Simulation summary

| Formula | Symmetry | Theory | Remark | K0 [GPa] |
|---|---|---|---|---|
| RbNa2CuO2 | #139 | AM05 | - | 41 |
| Zr2TiAg | P4/mmm | DFT (PBEsol) | - | 112 |
| TiAuIn | #216 | WC | - | 120 |
| MgCdHg2Te4 | #6 | DFT (PBEsol) | - | 40 |
| K2NaIrH6 | #225 | DFT (PBEsol) | - | 32 |
| Cd6S5Se | #160 | DFT (PBEsol) | - | 60 |
| Cd2Hg2ZnSe5 | #160 | PET-OMat-S (machine-learned potential) | - | 44 |
| Mo3Ir | Pm-3n | r2SCAN meta-GGA | - | 301 |
| CuInGa4Te8 | P-42m | DFT (PBEsol) | - | 35 |
| MgCaTe2 | #123 | DFT (PBEsol) | - | 44 |
| ScNb5 | Cmmm | PET-MAD-S 1.6 (machine-learned potential) | - | 118 |
| CaLaSi2 | #38 | DFT (PBEsol) | - | 66 |
| Y3InO6 | #146 | MACE-MPA-0 (machine-learned potential) | - | 140 |
| La2Pd2PBiO2 | #99 | r2SCAN meta-GGA | - | 78 |
| MgGaBi | #216 | WC | - | 42 |
| Zr4PbGe | Imma | DFT (PBEsol) | - | 113 |
| Al3PAsSb | P3m1 | DFT (PBEsol) | - | 68 |
| MoAu3Zn2 | #123 | DFT (PBEsol) | - | 171 |
| TiMoTe4 | #187 | rVV10 | - | 37 |
| NaCdP | #194 | vdW-DF3-opt1 | - | 36 |
| TiNiIn | #194 | HSE06 hybrid DFT | - | 133 |
| W2O2Cl5F | #12 | rVV10 | - | 35 |
| PbMg4Te2SSe2 | Cm | DFT (PBEsol) | - | 55 |
| Hf2CrN | #194 | MACE-MPA-0 (machine-learned potential) | not the ground state | 128 |